Computed values

With HSE06 hybrid DFT, we obtain for SbTeBr in #62 a calculated energy gap of 1.5 eV.
With r2SCAN meta-GGA, we obtain for the potassium osmium niobium oxide K3OsNb2O9 in #194 a calculated energy gap of 0.7 eV.
Calculations on Y2TiVO6 in P21/c with r2SCAN+U yield a calculated energy gap of 0.9 eV.
With r2SCAN+U, we obtain for the copper gold chromium oxide CuAuCrO5 in #12 a calculated energy gap of 0.6 eV.
Calculations on CuAsF5 in #4 with r2SCAN+rVV10 yield a calculated energy gap of 1.4 eV.
With HSE06 hybrid DFT, we obtain for the Zr-Pt-Pb compound ZrPtPb in #216 a calculated energy gap of 1.1 eV.
With GGA-PBEsol, we obtain for Mn2GeSi in P21 a calculated energy gap of 0.0 eV.
Calculations on VNiB in P-62m with r2SCAN meta-GGA yield a calculated energy gap of 0.0 eV.